## Cu2Ge2MoTe5 in P-1
r2SCAN+rVV10 results
density: 6.68 g/cm³
energy above competing phases: 137 meV/atom
cohesive energy: 3.51 eV/atom
states at Fermi level: 0.37 per eV per atom

## cobalt nitride Co2N in Cmmm
DFT (PBEsol) results
density: 8.18 g/cm³
energy above competing phases: 105 meV/atom
states at Fermi level: 0.90 per eV per atom
experiment: Co2N (Pnnm): density 7.66 g/cm³ (X-ray density)